Computed values

r2SCAN+U predicts that Ca3Mg2V3O12 (space group I4_1/acd, No. 142) has a bulk modulus of 117 GPa.
hybrid DFT (HSE06) predicts that BaSiB2Se6 (space group P1, No. 1) has a theoretical band gap of 3.1 eV.
DFT (r2SCAN) predicts that TiNbPdCu (space group P4mm, No. 99) has an elastic constant C11 of 212 GPa, an elastic constant C12 of 163 GPa, an elastic constant C13 of 149 GPa, an elastic constant C33 of 226 GPa, an elastic constant C44 of 95.9 GPa and an elastic constant C66 of 82.8 GPa.
DFT (r2SCAN) predicts that Mg2RuSn (space group P6_3/mmc, No. 194) has a density of states at the Fermi energy of 0.53 per eV per atom.